Relaxed structures from a DFT study of interstitial Cu at the As core of the 90° Shockley partial in AlAs (F-43m)

They can include metastable forms and reference structures, such as a clean host or a free molecule. Learned potentials proposed many of the starting structures, and made any amorphous part.

The defect in the dipole's cell (Al288As288Cu, charge -2, net moment 1 μB), relaxed in r2SCAN:
577
Lattice="19.6482 -19.728 0.0167 22.0094 19.728 -0.0284 0 0 16.0645" pbc="T T T"
As 20.419 -16.885 0.014
As 15.589 -13.715 0.01
Al 17.922 -12.829 0.009
As 10.971 -10.282 0.011
As 17.945 -10.344 0.005
Al 20.271 -9.491 0.004
As 20.335 -7.023 0.006
Al 22.659 -6.173 0.003
Al 8.619 -6.14 0.007
As 36.372 -3.805 0.018
As 8.54 -3.679 0.007
As 15.849 -3.716 -0.001
As 22.791 -3.713 0.009
Al 3.844 -2.878 0.007
Al 18.212 -2.893 0.007
Al 25.118 -2.863 0.007
As 18.545 -0.445 0.015
As 25.38 -0.409 0.022
Al 34.503 0.307 0.016
Al 1.171 0.39 0.044
Al 20.877 0.404 0.011
Al 27.703 0.437 0.035
As 35.195 2.72 0.007
As 21.162 2.857 -0.001
As 28.096 2.884 0.011
Al 37.639 3.493 -0.005
Al 23.493 3.698 0.006
Al 30.464 3.696 0.017
Al 16.676 3.752 -0.008
As 16.745 6.191 -0.011
As 23.616 6.159 -0.006
As 30.579 6.165 -0.002
Al 19.044 6.994 -0.014
Al 25.945 6.985 0
Al 32.935 6.952 -0.002
As 25.993 9.449 -0.01
Al 21.374 10.268 -0.016
Al 28.319 10.275 -0.007
As 21.349 12.718 -0.016
As 28.309 12.741 -0.017
Al 16.753 13.492 -0.01
Al 23.65 13.551 -0.018
As 23.558 16.002 -0.018
Al 18.971 16.871 0.011
As 38.121 -0.493 0.073
As 3.509 -0.427 0.076
Al 13.96 0.617 0.253
Al 11.624 0.646 1.328
As 12.258 -3.582 1.867
Al 39.39 0.336 1.925
Al 31.132 0.403 1.923
As 10.96 2.965 1.901
Al 6.487 3.763 1.943
Al 8.706 7.045 1.947
As 16.941 -16.923 2.01
Al 19.24 -16.055 2.009
As 19.148 -13.591 2.011
As 26.063 -13.518 1.989
Al 14.446 -12.812 2.012
Al 21.457 -12.749 2.007
As 14.466 -10.317 2.006
As 21.448 -10.288 2.008
As 28.337 -10.246 1.987
Al 16.801 -9.483 2.012
Al 30.65 -9.475 1.993
Al 9.82 -9.418 2.025
Al 23.757 -9.438 2.007
As 16.858 -7.007 2.019
As 23.809 -6.983 2.007
As 30.65 -7.044 1.994
As 9.848 -6.922 2.012
Al 32.971 -6.328 1.977
Al 19.198 -6.183 2.015
Al 12.197 -6.082 1.952
Al 26.124 -6.145 2.001
As 32.965 -3.922 1.95
As 5.059 -3.681 2.023
As 19.333 -3.719 2.026
As 26.242 -3.692 2.005
Al 35.207 -3.044 2.032
Al 21.678 -2.874 2.021
Al 28.565 -2.868 1.998
Al 7.379 -2.827 2.047
Al 14.701 -2.844 1.99
As 21.968 -0.421 2.038
As 28.815 -0.413 2.032
Al 17.496 0.394 2.049
As 31.667 2.828 1.999
As 4.23 2.873 1.998
As 17.736 2.852 2.004
As 24.631 2.877 2.021
Al 34.093 3.592 2.013
Al 20.043 3.69 2.01
Al 26.991 3.693 2.047
Al 13.229 3.821 1.955
As 20.161 6.149 1.997
As 34.104 6.089 2.009
As 27.102 6.164 2.015
As 13.286 6.252 1.989
Al 15.601 6.995 1.993
Al 22.473 6.986 2.001
Al 29.448 6.971 2.031
As 15.617 9.432 1.991
As 22.522 9.446 1.996
As 29.5 9.456 2.005
Al 17.92 10.24 1.993
Al 24.837 10.282 1.997
As 17.903 12.68 1.995
As 24.827 12.743 1.994
Al 20.191 13.528 1.997
Al 27.143 13.582 1.993
As 20.11 15.968 2.001
Al 22.378 16.831 1.992
As 22.088 19.281 2.011
As 7.059 -0.365 2.132
As 15.204 -0.435 2.087
Al 4.667 0.431 2.053
Al 24.315 0.424 2.05
As 34.699 -0.637 2.342
As 32.479 -0.63 3.67
As 11.645 -0.37 3.674
Al 31.935 -3.029 3.949
Al 11.175 -2.79 3.933
Al 9.886 3.832 3.925
As 20.437 -16.86 4.02
Al 22.73 -16.016 4.019
As 15.672 -13.582 4.019
As 22.627 -13.558 4.016
Al 17.993 -12.757 4.019
Al 24.923 -12.716 4.008
As 10.98 -10.283 4.03
As 17.981 -10.292 4.018
As 24.905 -10.261 4.01
Al 20.303 -9.462 4.017
Al 13.311 -9.433 4.008
Al 27.209 -9.429 4
As 20.359 -7.001 4.017
As 27.242 -6.983 4.007
As 13.342 -6.935 3.99
Al 15.703 -6.15 4.026
Al 22.68 -6.155 4.015
Al 29.555 -6.185 4.004
Al 8.691 -6.045 4.025
As 36.354 -3.806 4.038
As 15.801 -3.679 4.04
As 22.82 -3.7 4.017
As 29.614 -3.742 4.01
As 8.723 -3.528 4.027
Al 3.834 -2.878 4.025
Al 18.185 -2.877 4.029
Al 25.15 -2.851 4.024
As 3.51 -0.422 4.026
As 25.476 -0.406 4.035
As 38.367 -0.443 3.996
Al 1.174 0.416 4.021
Al 14.01 0.409 4.047
Al 36.067 0.428 4.035
As 28.171 2.843 4.043
As 35.457 2.847 3.979
As 14.287 2.872 3.96
As 21.165 2.862 4.018
As 7.594 3.035 3.994
Al 16.6 3.679 4
Al 23.493 3.708 4.022
Al 37.789 3.679 3.978
As 16.706 6.135 4.001
As 30.622 6.094 4.034
As 23.621 6.171 4.009
As 9.854 6.265 3.954
Al 32.958 6.95 4.018
Al 12.156 7.05 3.993
Al 19.016 6.959 4.004
Al 25.949 7.007 4.012
As 19.06 9.41 3.999
As 12.152 9.481 3.995
As 26.013 9.477 4.003
Al 14.472 10.235 3.999
Al 21.362 10.254 4.004
Al 28.343 10.317 4.004
As 14.465 12.667 3.996
As 21.346 12.708 4.004
As 28.366 12.802 3.997
Al 16.76 13.484 4.005
Al 23.644 13.549 4.001
As 23.552 16.005 4.002
Al 18.952 16.823 3.992
As 18.522 -0.429 4.093
Al 20.859 0.409 4.054
Al 27.864 0.37 4.142
Al 30.577 3.59 4.057
Al 7.984 0.645 4.174
Al 10.494 0.647 5.552
As 16.963 -16.867 6.033
Al 19.277 -16.036 6.034
As 19.165 -13.572 6.032
As 26.065 -13.506 6.029
Al 14.493 -12.758 6.027
Al 21.474 -12.741 6.029
As 14.486 -10.28 6.015
As 21.455 -10.279 6.027
As 28.347 -10.239 6.008
Al 16.822 -9.465 6.026
Al 9.821 -9.419 6.034
Al 23.763 -9.433 6.017
Al 30.658 -9.448 6.019
As 16.874 -6.999 6.021
As 23.813 -6.979 6.022
As 30.666 -7.012 6.019
As 9.846 -6.924 6.035
Al 19.212 -6.177 6.024
Al 32.978 -6.248 6.018
Al 12.195 -6.091 6.02
Al 26.128 -6.144 6.017
As 32.971 -3.812 6.016
As 5.053 -3.697 6.022
As 19.347 -3.72 6.022
As 26.259 -3.697 6.02
As 12.252 -3.592 6.016
Al 21.691 -2.876 6.023
Al 35.219 -2.914 6.013
Al 7.369 -2.845 6.023
Al 28.567 -2.803 6.016
As 29.177 -0.452 6.022
As 22.006 -0.427 6.03
As 35.064 -0.441 6.022
Al 32.698 0.336 6.004
Al 4.573 0.441 6.03
Al 24.336 0.421 6.019
Al 39.411 0.408 6.022
As 31.924 2.739 6.015
As 4.228 2.889 6.017
As 17.708 2.851 6.016
As 24.641 2.879 6.019
As 10.955 3 5.95
Al 34.259 3.641 6.01
Al 20.027 3.681 6.016
Al 27 3.704 6.017
Al 6.49 3.777 6.039
Al 13.272 3.755 5.988
As 20.153 6.141 6.012
As 34.175 6.125 6.012
As 13.275 6.202 5.996
As 27.102 6.174 6.014
Al 8.712 7.047 5.977
Al 15.59 6.977 6.007
Al 22.466 6.982 6.012
Al 29.449 6.977 6.01
As 15.613 9.418 6.004
As 22.52 9.441 6.009
As 29.5 9.461 6.008
Al 17.92 10.228 6.007
Al 24.834 10.277 6.008
As 17.909 12.67 6.005
As 24.826 12.737 6.004
Al 20.191 13.539 6.008
Al 27.14 13.571 6
As 20.102 15.996 6.008
Al 22.381 16.845 6.008
As 22.112 19.306 6.018
Al 14.664 -2.814 6.065
As 6.885 -0.409 6.08
Al 17.33 0.406 6.078
As 14.931 -0.356 6.182
As 10.225 -0.428 7.75
Al 10.866 -2.827 7.946
Al 27.843 0.369 7.888
As 20.444 -16.862 8.047
Al 22.731 -16.019 8.049
As 15.673 -13.57 8.044
As 22.628 -13.558 8.04
Al 17.997 -12.752 8.044
Al 24.913 -12.687 8.03
As 10.979 -10.288 8.041
As 17.979 -10.286 8.04
As 24.899 -10.241 8.028
Al 13.32 -9.467 8.033
Al 20.302 -9.459 8.037
Al 27.207 -9.426 8.018
As 13.371 -6.983 8.009
As 20.353 -6.997 8.038
As 27.238 -6.982 8.026
Al 15.722 -6.175 8.033
Al 22.677 -6.158 8.031
Al 29.55 -6.188 8.032
Al 8.622 -6.141 8.046
As 36.348 -3.805 7.993
As 15.852 -3.712 8.028
As 22.811 -3.701 8.034
As 29.601 -3.747 8.026
Al 3.865 -2.869 8.042
Al 18.216 -2.89 8.034
Al 25.142 -2.853 8.016
As 18.55 -0.443 8.022
As 25.459 -0.407 8.01
As 38.353 -0.445 8.049
Al 1.235 0.422 8.04
Al 20.876 0.407 8.019
Al 36.05 0.427 8.017
As 28.171 2.842 7.992
As 35.475 2.847 8.041
As 7.618 2.9 8.025
As 21.159 2.86 8.023
As 14.388 3.019 8.02
Al 30.578 3.59 7.973
Al 23.488 3.702 8.016
Al 37.802 3.694 8.025
Al 9.862 3.812 7.986
Al 16.675 3.759 8.028
As 30.621 6.093 7.99
As 9.844 6.248 7.985
As 16.742 6.197 8.021
As 23.612 6.163 8.019
Al 32.959 6.942 8.009
Al 12.153 7.024 8.008
Al 19.045 6.992 8.022
Al 25.939 6.993 8.015
As 19.076 9.437 8.017
As 12.151 9.461 8.007
As 25.992 9.456 8.017
Al 14.469 10.226 8.01
Al 21.376 10.271 8.016
Al 28.318 10.282 8.012
As 14.461 12.66 8.009
As 21.359 12.724 8.012
As 28.31 12.748 8.014
Al 16.755 13.482 8.002
Al 23.66 13.559 8.013
As 23.575 16.014 8.007
Al 18.947 16.821 8.019
As 8.543 -3.679 8.055
Al 31.919 -3.039 8.076
As 3.575 -0.411 8.077
Al 7.952 0.438 8.105
As 32.437 -0.637 8.333
Al 13.971 0.62 8.298
Al 11.664 0.63 9.429
As 34.629 -0.629 9.678
As 12.274 -3.601 9.901
As 16.976 -16.894 10.044
As 26.056 -13.506 10.026
As 21.449 -10.285 10.045
As 28.334 -10.244 10.026
Al 30.648 -9.476 10.036
Al 9.82 -9.42 10.05
Al 23.757 -9.438 10.043
As 23.806 -6.983 10.041
As 30.647 -7.046 10.04
As 9.849 -6.922 10.049
Al 19.197 -6.183 10.048
Al 12.201 -6.093 9.988
Al 26.119 -6.147 10.035
As 26.232 -3.694 10.035
Al 35.182 -3.031 9.981
Al 21.678 -2.875 10.04
Al 28.552 -2.873 10.037
Al 14.713 -2.838 10.023
As 21.969 -0.422 10.041
As 28.778 -0.417 9.999
Al 24.316 0.423 10.008
Al 39.49 0.4 10.02
As 31.671 2.821 10.032
As 4.217 2.871 10.043
As 10.956 2.949 9.965
As 17.747 2.854 10.032
As 24.634 2.876 10.018
Al 34.106 3.564 9.99
Al 20.05 3.692 10.038
Al 26.994 3.69 9.991
Al 6.468 3.778 10.012
Al 13.225 3.813 10.006
As 34.108 6.065 10.02
As 13.286 6.247 10.029
As 20.165 6.15 10.031
As 27.102 6.162 10.013
Al 8.701 7.048 9.996
Al 15.601 6.995 10.029
Al 22.476 6.989 10.029
Al 29.448 6.968 9.995
As 15.617 9.434 10.023
As 22.524 9.448 10.027
As 29.501 9.455 10.011
Al 17.921 10.242 10.022
Al 24.838 10.285 10.026
As 17.906 12.685 10.012
As 24.829 12.747 10.027
Al 20.194 13.533 10.018
Al 27.144 13.588 10.028
As 20.112 15.981 10.013
Al 22.388 16.832 10.012
As 22.151 19.287 9.99
Al 19.276 -16.039 10.063
As 19.156 -13.581 10.054
Al 14.45 -12.829 10.064
Al 21.465 -12.745 10.051
As 14.467 -10.33 10.05
Al 16.8 -9.488 10.053
As 16.857 -7.01 10.055
Al 32.967 -6.332 10.058
As 32.949 -3.925 10.079
As 5.063 -3.675 10.062
As 19.332 -3.718 10.054
Al 7.379 -2.799 10.096
As 15.26 -0.438 10.099
Al 4.677 0.43 10.106
Al 17.533 0.394 10.066
Al 31.086 0.406 10.071
As 7.054 -0.345 10.22
As 11.799 -0.401 11.716
Al 24.913 -12.717 12.05
As 24.897 -10.263 12.048
Al 13.308 -9.451 12.048
Al 27.202 -9.428 12.038
As 27.232 -6.981 12.045
As 13.342 -6.95 12.029
Al 22.659 -6.172 12.047
Al 29.546 -6.186 12.047
As 36.356 -3.786 11.995
As 22.795 -3.713 12.048
Al 25.121 -2.863 12.041
Al 11.207 -2.777 11.963
As 38.447 -0.476 11.979
As 25.383 -0.409 12.035
Al 34.318 0.212 12.024
Al 27.708 0.435 12.02
As 14.31 2.862 11.994
As 21.175 2.859 12.044
As 28.102 2.881 12.028
As 7.558 3.025 12.033
Al 37.677 3.436 12.027
Al 16.612 3.678 12.031
Al 23.503 3.703 12.033
Al 30.474 3.691 12.023
Al 9.852 3.812 11.991
As 16.716 6.134 12.03
As 23.629 6.167 12.034
As 30.581 6.159 12.026
As 9.851 6.254 11.99
Al 32.937 6.94 12.026
Al 12.151 7.043 12.032
Al 19.021 6.965 12.037
Al 25.957 7 12.026
As 19.059 9.418 12.032
As 12.154 9.475 12.031
As 26.017 9.472 12.028
Al 14.476 10.222 12.039
Al 21.362 10.257 12.034
Al 28.346 10.315 12.021
As 14.478 12.648 12.045
As 21.339 12.71 12.032
As 28.37 12.802 12.025
Al 16.759 13.503 12.013
Al 23.639 13.547 12.032
As 23.539 16 12.033
Al 18.964 16.825 12.019
As 20.419 -16.879 12.076
Al 22.713 -16.029 12.071
As 15.592 -13.756 12.062
As 22.617 -13.569 12.059
Al 17.921 -12.844 12.059
As 17.945 -10.357 12.054
As 10.975 -10.292 12.054
Al 20.271 -9.497 12.052
As 20.338 -7.028 12.051
Al 15.699 -6.157 12.062
Al 8.692 -6.025 12.059
As 15.803 -3.684 12.074
As 29.607 -3.738 12.054
As 8.733 -3.504 12.069
Al 31.914 -2.962 12.067
Al 3.819 -2.879 12.061
Al 18.187 -2.878 12.061
As 32.007 -0.501 12.092
As 3.477 -0.426 12.057
As 18.54 -0.431 12.123
Al 1.142 0.394 12.07
Al 14.091 0.388 12.075
Al 20.876 0.405 12.075
As 35.139 2.706 12.068
Al 8.067 0.632 12.3
Cu 36.684 0.922 12.56
Al 10.38 0.622 13.406
As 14.459 -10.353 14.048
As 28.348 -10.236 14.04
As 33.038 -3.798 14.049
Al 35.321 -2.946 14.043
As 35.509 -0.549 14.045
As 17.723 2.85 14.048
As 10.976 2.955 13.967
Al 13.262 3.744 14.007
Al 20.041 3.679 14.048
As 20.161 6.141 14.044
As 34.075 6.078 14.046
As 13.284 6.193 14.024
As 27.094 6.177 14.046
Al 8.707 7.048 14.003
Al 15.596 6.967 14.037
Al 22.475 6.977 14.043
Al 29.432 7 14.043
As 15.623 9.403 14.035
As 22.521 9.436 14.04
As 29.493 9.476 14.039
Al 17.916 10.247 14.037
Al 24.836 10.267 14.039
As 17.894 12.693 14.034
As 24.818 12.726 14.036
Al 20.184 13.538 14.042
Al 27.132 13.56 14.03
As 20.085 15.979 14.048
Al 22.362 16.833 14.045
Al 19.201 -16.096 14.077
As 19.118 -13.627 14.069
As 26.058 -13.505 14.067
Al 14.428 -12.859 14.061
Al 21.434 -12.772 14.063
As 21.431 -10.307 14.06
Al 16.791 -9.509 14.058
Al 9.818 -9.419 14.061
Al 23.742 -9.449 14.052
Al 30.66 -9.445 14.051
As 16.859 -7.032 14.055
As 23.793 -6.992 14.056
As 30.677 -7.005 14.051
As 9.846 -6.924 14.062
Al 19.195 -6.196 14.059
Al 26.107 -6.153 14.052
Al 32.991 -6.234 14.053
Al 12.195 -6.088 14.052
As 5.038 -3.712 14.053
As 19.335 -3.733 14.058
As 26.213 -3.698 14.056
As 12.257 -3.594 14.054
Al 21.677 -2.885 14.059
Al 28.526 -2.868 14.057
Al 7.34 -2.818 14.055
Al 14.667 -2.813 14.098
As 6.773 -0.416 14.113
As 21.989 -0.434 14.072
As 28.724 -0.411 14.063
Al 4.505 0.416 14.091
Al 17.357 0.404 14.117
Al 24.31 0.427 14.061
Al 31.031 0.42 14.075
As 38.893 2.728 14.07
As 31.574 2.847 14.057
As 4.212 2.876 14.06
As 24.623 2.88 14.053
Al 33.985 3.585 14.097
Al 26.969 3.712 14.05
Al 6.473 3.775 14.058
As 22.082 19.283 14.073
As 14.97 -0.362 14.228
Al 39.319 0.245 14.153
As 10.232 -0.411 15.692
Al 27.206 -9.422 16.046
As 13.367 -6.985 16.039
As 29.633 -3.721 16.049
Al 31.943 -2.928 16.034
Al 10.853 -2.796 15.963
As 32.15 -0.47 15.993
As 7.628 2.887 16.029
As 14.389 3.013 16.042
Al 9.87 3.803 15.966
As 9.845 6.241 16.005
Al 12.152 7.018 16.027
As 19.071 9.441 16.046
As 12.152 9.455 16.034
Al 14.472 10.209 16.034
As 14.474 12.634 16.024
Al 22.707 -16.029 16.074
As 22.617 -13.568 16.068
Al 24.905 -12.693 16.06
As 24.897 -10.244 16.06
Al 13.313 -9.472 16.055
As 27.242 -6.974 16.054
Al 15.717 -6.179 16.063
Al 29.556 -6.172 16.054
Al 7.952 0.416 16.06
